{"formula": "the gas-phase reaction TiI(OMe)3 → TiI(OMe)2 + OMe", "xc": "a collision-limit estimate on ωB97M(2)//PBE0-D3(BJ)", "remark": "not checked against measurements", "log10 of an upper bound on the high-pressure rate constant in s⁻¹ at 200 °C": -24.4, "log10 of an upper bound on the high-pressure rate constant in s⁻¹ at 300 °C": -16.7, "log10 of an upper bound on the high-pressure rate constant in s⁻¹ at 400 °C": -11.3}
{"formula": "Co diffusing along a symmetric Σ5 (210)[001] tilt boundary in BCC niobium", "xc": "RPBE", "remark": "the same calculation in r2SCAN missed its lab check; may depend on the cell's width", "Q along [1-20] (formation + migration) [eV]": 2.35, "activation energy in the easiest direction minus the bulk value [eV]": -0.91, "activation energy in the easiest direction minus the bulk value, plus the segregation energy [eV]": -1.63}
{"formula": "the reaction CH2CHCHCH* → CHCHCHCH* + H* on Al-terminated θ-CuAl2(001)", "xc": "optB88-vdW//rev-vdW-DF2", "remark": "not checked against measurements", "reaction energy relative to isolated adsorbed species, without coadsorbate interactions [eV]": 0.57}
{"formula": "AlN(0001), with OH on three in four of the top Al atoms and H2O on the rest", "case": "band of the O-H stretch of hydrogen-bonded OH2 bonded to Al (the highest in wavenumber of 6 such; one mode per cell), 1.0 nm² cell", "xc": "PBEsol", "remark": "not checked against measurements; the slab has an unscreened polarization field; rough, from few k-points", "in-plane infrared intensity I_x + I_y per cell [km/mol]": 1100}
{"formula": "amorphous InGaZnO_x (In/Ga/Zn molar ratio 5/1/6)", "case": "hydroxyl's O at interstitial H (charge +1)", "xc": "HSE06 on r2SCAN geometries", "remark": "such values missed their lab check; a learned potential made the glass; some sites include a lasting rearrangement of the glass", "mean absolute nuclear quadrupole coupling constant C_Q of oxygen-17 across 16 sites [MHz]": 5.55, "lowest absolute value of C_Q(¹⁷O) across 16 sites [MHz]": 3.37, "16-site maximum of the magnitude of C_Q = eQV_zz/h for O-17 [MHz]": 7.05, "1σ width of the distribution of oxygen-17 quadrupolar coupling (C_Q) magnitudes over 16 sites [MHz]": 1.18, "8-site mean of the magnitude of C_Q = eQV_zz/h for O-17 bound to 2 In and 1 Zn [MHz]": 5.38, "5-site mean of the magnitude of C_Q = eQV_zz/h for O-17 bound to 1 In and 2 Zn [MHz]": 5.27}
{"formula": "WO(C2H4)Cl3 adsorbed on W(110)", "xc": "rev-vdW-DF2", "remark": "this method missed its lab check; a bond is so stretched that an adsorbate may be little more than its pieces; some starts fell apart, so it may be short-lived", "E_f [W(s)/CH4(g)/HCl(g)/H2O(g)/H2(g) references] [eV]": -3.86}
{"formula": "a-InGaZnO4 obtained at a quenching rate of 3 K ps⁻¹", "case": "Zn atom (bonded to 4 O; 3.99 Å from the defect) at interstitial H (charge -1; as a hydroxyl; nearest metals Zn at 2.3 Å, Zn at 2.5 Å, In at 2.6 Å, In at 2.6 Å and Ga at 3.0 Å)", "xc": "HSE06 on r2SCAN geometries", "remark": "such values missed their lab check; a learned potential made the glass; it may ionize in a larger cell; metals trap two of the electrons, and in HSE06 such forms are almost never as stable as charge +1", "⁶⁷Zn C_Q [MHz]": -25.3}
{"formula": "α-quartz SiO2", "case": "cadmium at the silicon position (Cd_Si), global-minimum configuration found for each charge state", "xc": "HSEsol", "remark": "not checked against measurements", "trace of the relaxation volume tensor for q = -1, E_F at the VBM [Å^3]": 24.7, "relaxation volume (charge state -1, electron reservoir at the CBM) [Å^3]": 8.0}
{"formula": "sinoite (Si2ON2)", "case": "palladium at the silicon position (Pd_Si)", "xc": "HSE06", "spectral width of the emission at room temperature (h⁺ capture, initial q = -2) [eV]": 0.65}
{"formula": "(001)-oriented m-HfO2 (P21/c) between two molybdenum (110) electrodes shorted to each other", "case": "8 cation planes thick, clamped to the polar phase's lattice, twofold axis a along the polar phase's long axis, bcc Mo strained to fit the film, abrupt single-domain model", "xc": "r2SCAN+rVV10", "remark": "not checked against measurements", "energy measured from that of the same MIM capacitor with a polar film [meV per formula unit]": -14, "part of the energy relative to the polar capacitor that comes from the two interfaces and the field [J/m²]": 0.25}
{"formula": "t-ZrO2", "case": "lithium interstitial defect (Li_i)", "xc": "HSE06", "nearest-neighbour Li–O distance, charge state +1 [Å]": 1.91, "nearest-neighbour Li–O distance, charge state 0 [Å]": 1.95}
{"formula": "TaCl5 adsorbed on bare Si(100), with buckled dimers (p(2×2))", "case": "coverage 0.85 per nm², reacted: split into TaCl4 (on Si) and Cl (on Si), 1 Ta-Cl bond opened", "xc": "r2SCAN+rVV10", "remark": "this method missed its lab check; other products may be lower", "adsorption energy of the reacted state relative to the gas-phase molecule (negative if exothermic) [eV]": -2.43}
{"formula": "tetragonal Hf0.5Zr0.5O2 (P42/nmc) with cation sites 3.12% occupied by Mg and O sites 1.56% vacant for compensation and 3.12% vacant uncompensated", "case": "relaxed lattice parameters and positions (zero stress), one Zr16Hf15MgO61 SQS, no configurational averaging", "xc": "r2SCAN+rVV10", "remark": "not checked against measurements; the tetragonal cell is distorted, and is tetragonal only on average", "calculated energy band gap (counting any defect levels) [eV]": 1.1}
{"formula": "anatase TiO2", "sg": "I41/amd", "case": "interstitial Na", "xc": "HSE06 + a hydrogenic model with r2SCAN's band mass", "remark": "a lower state may be missing; the host's gap is unsure; this method missed its lab check", "E(+/0) - E_VBM [eV]": 3.68, "E_CBM - E(+/0) [eV]": 0.00}
{"formula": "amorphous InGaZnO_x (In/Ga/Zn molar ratio 1/2/1)", "case": "Zn atom (bonded to 4 O; to 5 O without the defect; 3.05 Å from the defect) at interstitial H (charge -1; as a hydroxyl; nearest metals Ga at 2.4 Å, In at 2.5 Å, Ga at 2.8 Å, Ga at 2.9 Å and In at 3.0 Å)", "xc": "LAK on r2SCAN geometries", "remark": "such values missed their lab check; a learned potential made the glass; it may ionize in a larger cell; metals trap two of the electrons, and in HSE06 such forms are almost never as stable as charge +1; includes a lasting rearrangement of the glass", "⁶⁷Zn C_Q [MHz]": 30.3}
{"formula": "tetragonal Hf0.5Zr0.5O2:Ge (P42/nmc, Ge at 18.8% of cations)", "case": "relaxed lattice parameters and positions (zero stress), one Hf13Zr13Ge6O64 SQS, no configurational averaging", "xc": "r2SCAN", "remark": "not checked against measurements; the tetragonal cell is distorted, and is tetragonal only on average", "pseudocubic lattice parameter, shortest axis [Å]": 5.000, "intermediate pseudocubic lattice parameter [Å]": 5.049, "longest pseudocubic lattice parameter [Å]": 5.289}
{"formula": "amorphous InGaZnO_x (In/Ga/Zn molar ratio 5/1/3)", "case": "Zn atom (bonded to 4 O; to 5 O without the defect; 2.18 Å from the defect) at an O vacancy holding two H (charge 0; as two H on metals; the missing O was bonded to 2 In and 1 Zn; nearest metals In at 2.1 Å, In at 2.1 Å, Zn at 2.2 Å, In at 3.2 Å and Zn at 3.2 Å)", "xc": "LAK on r2SCAN geometries", "remark": "such values missed their lab check; a learned potential made the glass", "⁶⁷Zn C_Q [MHz]": -25.3}
{"formula": "B1-phase GaN with Zn occupying 6.25% and Mo occupying 2.08% of cation sites", "case": "relaxed lattice parameters and positions (zero stress), one Ga44Zn3MoN48 SQS, no configurational averaging", "xc": "r2SCAN+rVV10", "remark": "not checked against measurements", "lattice parameter a [Å]": 4.224}
{"formula": "cubic GaAs", "sg": "F-43m, #216", "case": "Ni interstitial at the As-core 90° Shockley partial dislocation, Burgers vector 1/6⟨112⟩, line along ⟨110⟩, glide plane (111), core structure: glide set, with the double-period reconstruction, one defect per 16.0 Å of line", "xc": "r2SCAN", "shortest bond length of Ni at the dislocation core in the -1 charge state [Å]": 2.23, "Löwdin charge on Ni at the dislocation core in charge state -1 [e]": 0.65, "local magnetic moment of Ni at the dislocation core, charge state -1 (Hirshfeld partitioning) [μ_B]": 0.53, "distance from the dislocation core center to the most stable site, q = -1 [Å]": 1.4, "excess Voronoi cell volume in the defect-free core at its preferred segregation site (charge state -1) [%]": 1.8}
{"formula": "P42/nmc tetragonal HfO2, Y on 6.25% of cation sites, compensating O vacancies on 1.56% of O sites", "case": "polar-phase (001) in-plane lattice, ε_∥ = -3%, this phase in its lowest-energy epitaxial orientation, single quasirandom Hf30Y2O63 supercell", "xc": "r2SCAN+rVV10", "remark": "not checked against measurements", "pseudocubic lattice parameter, shortest axis [Å]": 4.883, "intermediate pseudocubic lattice parameter [Å]": 5.087, "longest pseudocubic lattice parameter [Å]": 5.205}
{"formula": "gas-phase electron-impact dissociative ionization MgH(OH) + e⁻ → H⁺ + Mg(OH) + 2e⁻", "xc": "ωB97M-V//ωB97X-D3(BJ)", "remark": "not checked against measurements", "thermodynamic energy threshold E_thr at 0 K [eV]": 16.53}
{"formula": "cristobalite-like GeSe2", "sg": "I-42d, #122", "case": "sodium interstitial defect (Na_i)", "xc": "r2SCAN+rVV10", "remark": "this charge state isn't settled", "nearest-neighbour Na–Se distance, charge state +1 [Å]": 2.74, "nearest-neighbour Na–Se distance, charge state -1 [Å]": 2.69, "nearest-neighbour Na–Se distance, charge state -2 [Å]": 2.68, "nearest-neighbour Na–Se distance, charge state -3 [Å]": 2.66}
{"formula": "gallium zinc oxide (amorphous, 1 Ga per 5 Zn)", "case": "Zn atom (bonded to 4 O; to 5 O without the defect; 3.09 Å from the defect) at interstitial H (charge +1; as a hydroxyl; nearest metals Zn at 2.4 Å, Zn at 2.4 Å, Zn at 2.6 Å, Zn at 2.8 Å and Zn at 2.8 Å)", "xc": "HSE06 on r2SCAN geometries", "remark": "such values missed their lab check; a learned potential made the glass; includes a lasting rearrangement of the glass; the sign means little, as η is near 1", "⁶⁷Zn C_Q [MHz]": -21.6}
{"formula": "alpha-Al2O3", "sg": "R-3c", "case": "interstitial Cu, charge +3, spin 1, about S6 symmetry, nucleus: Al with 6 O at 1.80 to 1.98 Å, 2.28 Å from the atom with the most spin, mean of 2 alike", "xc": "PBEsol on HSE06 geometries", "quadrupole coupling constant C_Q(²⁷Al) [MHz]": -0.98, "integrated spin magnetization in the atom's Voronoi volume [electrons]": -0.004}